DFT results

trimethylsilylated amorphous SiO₂ (2.1 OSi(CH3)3 nm⁻², 2.1 OH nm⁻²), etch step (*O)3Si(OH) + HF(g) + H2O(g) → (*O)2SiF(OH) + *OH + H2O(g) (HF breaking the Si-O back bond, with H2O as the proton's relay), at the Si atom initially coordinated to four O atoms at 1.60, 1.61, 1.62 and 1.65 Å, breaking the 1.61 Å bond, 1.45 nm² supercell by r²SCAN+rVV10 (remark: not checked against measurements; one patch of a glass that a learned potential made; one site of one small amorphous model) => total binding energy of the two coadsorbed reactants relative to the free molecules and surface (negative if bound) -1.22 eV, net energy change from isolated reactants to isolated products 0.70 eV, reaction energy from separated reactants to separated products at the most favorable site found -1.02 eV